We ran DFT-HSE06 on a (010) slab of orthorhombic Pt₅NiGeSi₂ (space group Amm2) (film 11.5 angstroms in thickness) and found that its calculated band gap is 0.00 eV.
When a (010) slab of orthorhombic ScIn₂N₃ (space group Immm) (film 9.3 angstroms in thickness) is calculated with DFT-HSE06, the calculated band gap is 1.58 eV.
We ran DFT-PBEsol on tetragonal V₂CuPtPd₁₂ (space group I4/mmm) and found that its calculated band gap is 0.00 eV.
We ran TASK on cubic TaTcIrAl (space group F-43m) (remark: doubtful: the gap is so narrow that the bands may be crossed or inverted) and found that its calculated band gap is 0.11 eV.